First-principles data

* ordered Hf0.5Zr0.5O2 (space group Pc), Ta_Hf–v_Hf pair, ordered alloy phase: HSE06 (remark: v_Hf can rearrange into a lower defect) complex binding energy (Ta_Hf^+ + v_Hf^2- → (Ta_Hf-v_Hf)^-, positive if bound) 0.55 eV, complex binding energy (Ta_Hf^+ + v_Hf^4- → (Ta_Hf-v_Hf)^3-, positive if bound) 0.83 eV
* RbMnO2(010) surface (space group P-1), terminated by Rb over Rb and 3 O: r²SCAN+U tensile surface stress τ averaged over in-plane directions 0.2 N/m
* SrSb2F12 (space group P-1), F vacancy, site 2i at 0.44 0.79 0.09: r²SCAN+rVV10 with HSE06 band edges (remark: further charges may be stable) unpaired electron count at charge +1 0.00, unpaired electron count at charge 0 1, unpaired electron count at charge -1 0.00
* mullite-type YMn2O5(100) surface, terminated by 2 O over Y, from the bulk band edges: r²SCAN+U CBM depth below vacuum 3.86 eV
* Cu3Ag (space group P4/mmm), isolated Si impurity: r2SCAN (remark: it replaces Cu) solution enthalpy at the solid solubility limit 0.05 eV, change in volume on solute incorporation 0.7 Å³ per solute atom
* ScAlO3 perovskite (space group Pnma), Sc vacancy: r²SCAN with HSE06 band edges (2-/3-) thermodynamic transition level above the valence band edge 2.22 eV, (2-/3-) thermodynamic transition level below the conduction band edge 4.36 eV
* Hf3Ge2 (space group P4/mbm), (110) surface, ending in half a plane of Hf2Ge2 over Ge: r2SCAN tensile surface stress τ averaged over in-plane directions 1.7 N/m
* BaMg2F6 (space group P4/mmm), (112) surface, ending in Mg over 2 F: r2SCAN γ_surf 0.62 J/m²
* Bi3GaS6 (space group Cmc21), self-trapped hole: r²SCAN+rVV10 energy gain upon self-trapping 0.10 eV, Et − Ev 0.50 eV, strain energy of the distorted lattice 0.40 eV
* V2Al5Ge5(010) surface (space group Cmcm), terminated by Al over Ge and 2 Al: r2SCAN tensile surface stress τ averaged over in-plane directions 1.5 N/m
* CaAgP (space group P-62m), O_P defect, 2d (1/3, 2/3, z) with z = 0.5, growth limit where the defect's ΔHf is lowest: r²SCAN with HSE06 band edges ΔHf (EF = E_VBM + Eg/2) 3.11 eV
* 4H-SiC (space group P63mc), interstitial O: r2SCAN metastable (-/2-) thermodynamic transition level above the valence band edge 1.19 eV
* langasite-type La3Ga5HfO14(10-10) surface, terminated by O over GaO, from the bulk band edges: HSE06 CBM depth below vacuum 2.06 eV
* CoGa0.5Zr0.5 (space group Pm-3m), random alloy: r2SCAN average nearest-neighbor distance d(Co–Ga) 2.60 Å, average nearest-neighbor distance d(Co–Zr) 2.67 Å
* SmScHgTl (space group F-43m), neutral v_Hg defect, in the mercury-rich limit: r2SCAN formation energy E_f 1.40 eV
* MgB2C2(111) surface (space group Cmce), terminated by B over C, B, C and BC: r2SCAN tensile surface stress τ averaged over in-plane directions 0.1 N/m